Simulation summary

Sr3RuC4 (space group C2/m)
functional: r2SCAN
density of electronic states at εF: 0.12 per eV per atom

YPd2Al9 (space group I4_1/amd, tetragonal)
functional: r2SCAN
heat of formation: -0.44 eV per atom

NbNi9Sn2 (space group P4/mmm, tetragonal)
functional: r2SCAN
elastic stiffness constant C11: 291 GPa
elastic stiffness constant C12: 151 GPa
elastic stiffness constant C13: 155 GPa
elastic stiffness constant C33: 282 GPa
elastic stiffness constant C44: 110 GPa
elastic stiffness constant C66: 110 GPa

Ni3Ir (space group P6_3/mmc, hexagonal)
functional: r2SCAN
unscreened plasma energy of the conduction electrons: 5.32 eV
minimum principal-axis bare plasma energy ħω_p,min: 5.21 eV
plasmonic quality factor −ε1/ε2 at 633 nm: 0.40
αs (opaque sample): 30 %
visible transmittance T_vis at a film thickness of 10 nm: 14 %
energy width ΔE of the hyperbolic window: 0.00 eV

In2GaF8 (space group C2/m, monoclinic)
functional: r2SCAN
remark: metallic, and in good metals electrons carry most of the heat
Pugh's ratio B/G: 3.07
longitudinal sound velocity: 5.28 km/s
transverse sound velocity: 2.51 km/s
mean sound speed: 2.83 km/s
ΘD: 363 K
minimum lattice thermal conductivity: 1.1 W/(m K)

WFeB3 (space group Cmcm, orthorhombic)
functional: r2SCAN
Bader volume averaged over W sites: 11.4 Å^3
Bader volume averaged over Fe sites: 9.1 Å^3
Bader volume averaged over B sites: 7.3 Å^3

Ca2ScUS6 (space group P2_1/c, monoclinic)
functional: HSE06
computed smallest valence-to-conduction band separation at the same k-point: 2.48 eV

C26H30I6N4S2 (space group P-1)
functional: r²SCAN+rVV10
nearest-neighbour C–H distance: 1.08 angstrom
nearest-neighbour C–N distance: 1.28 angstrom
nearest-neighbour C–C distance: 1.39 angstrom
nearest-neighbour C–S distance: 1.71 angstrom
nearest-neighbour H–I distance: 2.91 angstrom
nearest-neighbour I–I distance: 2.93 angstrom